{"formula": "TaW3S7Te", "sg": "P3m1", "case": "[11-20] axis strained uniaxially by -1.5%", "xc": "rev-vdW-DF2", "volume [Å³/atom]": 18.9}
{"formula": "K2HgSiTe4", "sg": "I-42m", "xc": "PET-MAD-S 1.6 (machine-learned potential)", "volume [Å³/atom]": 33.4}
{"formula": "ordered Sn0.5Si2.5N4", "sg": "F-43m", "xc": "DFT-PBEsol", "volume [Å³/atom]": 9.1}
{"formula": "MgAg2Zn6", "sg": "C2/m", "xc": "SevenNet-0 (machine-learned potential)", "volume [Å³/atom]": 16.5}